Cl substituting for Cu at the metastable form of the coincidence interface of Al-terminated θ-CuAl2(001) with Ta-terminated WC-type TaN(0001) (one solute atom per 1.08 nm², matched at 3:15 surface cells, rotated by 15°, TaN strained by 0.1% and -3.7%) was studied in DFT-PBEsol (remark: not checked against measurements; an idealized interface, with no sites tried inside the TaN; the clean interface may be only metastable; may depend strongly on the coverage; the solute relaxes over 1 Å off that site), where its segregation energy from its most stable form, off the lattice sites beside an empty Cu site, in bulk CuAl2 (negative if bound) (most stable site) equals -1.89 eV.